Simulation summary

Crystal	Symmetry	Case	Theory	Result
CuWO4	P-1	+0.5% uniaxial strain along [010]	PBE	longest O–X distance (X = first-shell neighbor) 2.040 angstrom; mean transverse normal strain -0.199 %
GeIn₂O₇Si	Cm	-1.5% biaxial strain in the (001) plane	r²SCAN	longest O–X distance (X = first-shell neighbor) 1.754 angstrom; relative change in the (001) interplanar spacing 1.544 %
MgZnO2	Cm	+0.75% uniaxial strain along [100]	PBE	longest O–X distance (X = first-shell neighbor) 2.026 angstrom; mean transverse normal strain -0.240 %
K3TaNb2O9	Cm	+2% biaxial strain in the (001) plane	PBEsol	longest O–X distance (X = first-shell neighbor) 2.211 angstrom; relative change in the (001) interplanar spacing -1.555 %
orthorhombic BaO₃Pb	-	+2.4% biaxial strain in the (001) plane	PBE	longest O–X distance (X = first-shell neighbor) 2.259 angstrom; relative change in the (001) interplanar spacing -1.665 %
O₆Si₂Sn	C2	-3% uniaxial strain along [100]	PBEsol	longest O–X distance (X = first-shell neighbor) 1.636 angstrom; mean transverse normal strain 0.808 %
NbO2	Pbca	+1% biaxial strain in the (001) plane	PBE	longest O–X distance (X = first-shell neighbor) 2.221 angstrom; relative change in the (001) interplanar spacing -0.739 %
O₅TiW	Pmn2₁	+1% biaxial strain in the (001) plane	PBEsol	longest O–X distance (X = first-shell neighbor) 2.005 angstrom; relative change in the (001) interplanar spacing -0.778 %
Nb₂O₅	Pmm2	+4.5% biaxial strain in the (001) plane	PBE	longest O–X distance (X = first-shell neighbor) 2.104 angstrom; relative change in the (001) interplanar spacing -2.538 %
O₃SiZn	Ibam	+1% uniaxial strain along [010]	PBEsol	longest O–X distance (X = first-shell neighbor) 1.633 angstrom; mean transverse normal strain -0.415 %
alpha-FeSO4	Cmcm	-2.4% uniaxial strain along [100]	PBE	longest O–X distance (X = first-shell neighbor) 1.512 angstrom; mean transverse normal strain 1.027 %
Cd₂GaInO₈Sc₂	C2/m	-2% biaxial strain in the (010) plane	PBE	longest O–X distance (X = first-shell neighbor) 2.212 angstrom; relative change in the (010) interplanar spacing 1.760 %